Simulation summary

Calculations on Sb3As5Se12 (Pm) with LDA (remark: doubtful: it includes the strain energy of another functional's geometry) yield an energy of mixing from Sb2Se3 and As2Se3 in the Pnma structure of 13.24 meV/atom.